Simulation summary

crystal  symmetry  theory  net moment [μB per atom]
LuZrF7  P21  r²SCAN  0.00
RaBaWO₅  Pnma, #62  r²SCAN  0.00
ScPt₄Al  Cmcm, #63  r²SCAN  0.00
Ga₃₂As₈P₂₃N  C222, #21  r2SCANh  0.00
Na₂Li₄Mg₁₀O₁₃  R3̄m, #166  r2SCAN+rVV10  0.00
CsLiMnAs₂  I4̄m2, #119  r²SCAN  0.60
Ba₃O₂Te  I4/mmm, #139  r2SCAN+rVV10  0.00
Re₇CN₂  P3m1, #156  r²SCAN  0.00
HfIr₅Ga₂  I4/mmm, #139  PBEsol  0.00
Nb₄SiSeS₃  I4/mcm, #140  r²SCAN  0.00
Mg2Cd2TeSe3  C2  r2SCAN+rVV10  0.00
Zr2Nb2C3As  R-3m  r²SCAN  0.00